1. Pt3Se2Te4 (Cm), neutral Te vacancy (site 3 of 4), 27-atom cell: r2SCAN (remark: doubtful: the average over energy may be far from the value at the Fermi level itself, and can even change the other way) electronic density of states near the Fermi level (within about 0.4 eV) 0.344 states/eV per atom
2. Y3ThP8 (Pm): PBEsol electronic density of states near the Fermi level (within about 0.4 eV) 0.469 states/eV per atom
3. Ti3NiSi4 (Pm), As substituting for Si (next to 2 Ni, 3 Si and 4 Ti), 6.25% As: PBE electronic density of states near the Fermi level (within about 0.4 eV) 0.546 states/eV per atom
4. PbSi3C3Sn, P substituting for C (site 1 of 3) in a sheet, 8.33% P: vdW-DF electronic density of states near the Fermi level (within about 0.4 eV) 0.151 states/eV per atom
5. NbWS2Se2 (P-6m2), Mo substituting for W, 1 in 4: PBE+D3(BJ) (remark: doubtful) electronic density of states near the Fermi level (within about 0.4 eV) 0.396 states/eV per atom
6. MoTe2 (P21/m): LDA electronic density of states near the Fermi level (within about 0.4 eV) 0.368 states/eV per atom
7. Sn2Si4C5Ge (P3m1), neutral silicon vacancy (V_Si) (site 1 of 4), 36 atoms per supercell: PBEsol electronic density of states near the Fermi level (within about 0.4 eV) 0.054 states/eV per atom
8. hexagonal tungsten mononitride (P-6m2), phosphorus dopant on a nitrogen site (P_N), 1 of 18 replaced: PBE electronic density of states near the Fermi level (within about 0.4 eV) 0.491 states/eV per atom
9. Nb2CN (Imma): PBEsol electronic density of states near the Fermi level (within about 0.4 eV) 0.374 states/eV per atom
10. Co4C (Pm-3m): PBE electronic density of states near the Fermi level (within about 0.4 eV) 1.329 states/eV per atom, degree of spin polarisation around EF -56.17 %, maximum spin magnetic moment on a single atom 2.026 μB
11. Mg4GaBi (R-3m): PBEsol electronic density of states near the Fermi level (within about 0.4 eV) 0.185 states/eV per atom
12. Heusler Ni2MnSb: LDA electronic density of states near the Fermi level (within about 0.4 eV) 0.630 states/eV per atom, degree of spin polarisation around EF -12.73 %, maximum spin magnetic moment on a single atom 3.449 μB
13. Ni3PdSi4 (Pm), indium dopant on a silicon site (In_Si) (site 4 of 4), 6.25% In doping: PBE electronic density of states near the Fermi level (within about 0.4 eV) 0.304 states/eV per atom
14. W2MoReS8 (Pmm2), Nb substituting for W (site 1 of 2), 1 in 4: GFN1-xTB (tight binding) (remark: doubtful: it relaxed to a cell whose proportions differ from the given one's by over 8%) electronic density of states near the Fermi level (within about 0.4 eV) 0.159 states/eV per atom
15. PdTeSe (P3m1), sulfur dopant on a tellurium site (S_Te), 1 of 9 replaced: PBE electronic density of states near the Fermi level (within about 0.4 eV) 0.406 states/eV per atom
16. In2Ga4PSb5 (Pm), Te substituting for Sb (site 2 of 5), 1 in 10: PBEsol electronic density of states near the Fermi level (within about 0.4 eV) 0.120 states/eV per atom
17. KIr4O8 (I4/m), neutral interstitial boron atom (B_i), 26 atoms per supercell: PW91 electronic density of states near the Fermi level (within about 0.4 eV) 0.464 states/eV per atom
18. V2AlC MAX phase (P63/mmc), Si substituting for Al, 1 in 8: PBEsol electronic density of states near the Fermi level (within about 0.4 eV) 0.547 states/eV per atom
19. Ba2CaPbO (P4/mmm): MS2 electronic density of states near the Fermi level (within about 0.4 eV) 0.227 states/eV per atom
20. TaMoS4 (P-6m2), tungsten dopant on a molybdenum site (W_Mo), biaxial ε∥ = +1% on (0001), doping level 1/4: r²SCAN+rVV10 electronic density of states near the Fermi level (within about 0.4 eV) 0.321 states/eV per atom
21. GeSb2Se4 (R-3m), neutral antimony self-interstitial (Sb_i), 28 atoms per supercell: PBEsol electronic density of states near the Fermi level (within about 0.4 eV) 0.424 states/eV per atom
22. Pt6NiPdSi8 (Pm): PBEsol electronic density of states near the Fermi level (within about 0.4 eV) 0.257 states/eV per atom, enthalpy of mixing ΔH_mix from the Pmc21 end members Pt3NiSi4 and Pt3PdSi4 1.144 meV per atom
23. C49 titanium disilicide, germanium dopant on a silicon site (Ge_Si) (12-fold site), 12.5% Ge doping: PBE electronic density of states near the Fermi level (within about 0.4 eV) 0.286 states/eV per atom
24. ordered Na0.5Li0.5Ga4 (C2/m), neutral gallium vacancy (V_Ga) (site 4 of 4), 30 atoms per supercell: PBE electronic density of states near the Fermi level (within about 0.4 eV) 0.280 states/eV per atom
25. Ti3Co3GeSi2 (P31m), neutral silicon vacancy (V_Si), 27 atoms per supercell: PBEsol electronic density of states near the Fermi level (within about 0.4 eV) 0.726 states/eV per atom
26. calcium diazenide (I4/mmm), carbon dopant on a nitrogen site (C_N), 1 of 16 replaced: LAK electronic density of states near the Fermi level (within about 0.4 eV) 0.440 states/eV per atom
27. Z phase (NbCrN): PBE electronic density of states near the Fermi level (within about 0.4 eV) 0.402 states/eV per atom
28. LiTi3Se6 (P-3m1): rev-vdW-DF2 electronic density of states near the Fermi level (within about 0.4 eV) 0.416 states/eV per atom
29. ordered Sn0.125Ge0.875 (Amm2), antimony dopant on a tin site (Sb_Sn), 1 of 4 replaced: r2SCAN (remark: doubtful) electronic density of states near the Fermi level (within about 0.4 eV) 0.117 states/eV per atom
30. C49 hafnium disilicide, neutral antisite hafnium on the silicon sublattice (Hf_Si) (next to 6 Hf and 2 Si), 30 atoms per supercell: PBEsol electronic density of states near the Fermi level (within about 0.4 eV) 0.274 states/eV per atom
31. ZrTaTe4 (P-3m1), chromium dopant on a tantalum site (Cr_Ta), 1 of 4 replaced: PBE electronic density of states near the Fermi level (within about 0.4 eV) 0.438 states/eV per atom, degree of spin polarisation around EF 1.47 %, total spin moment ms of the cell 2.798 μB, maximum spin magnetic moment on a single atom 3.310 μB
32. ordered HfTe0.5Se1.5 (P-3m1), niobium dopant on a hafnium site (Nb_Hf) (next to 4 Se and 2 Te), 25% Nb doping: rev-vdW-DF2 electronic density of states near the Fermi level (within about 0.4 eV) 0.337 states/eV per atom